DFT results

At the mBJ level, monoclinic ordered SiTe1.5S0.5 (C2, no. 5) shows an electron effective mass of 0.72 m_e. According to DFT (LDA), In2Ga2P3As (Amm2) has an electron effective mass of 0.05 m_e. At the DFT (LDA) level, monoclinic CrPS4 (C2/m, no. 12) shows an electron effective mass of 1.24 m_e. At the DFT-PBEsol level, PbSb2O3S3 (Cm) shows an electron effective mass of 0.72 m_e.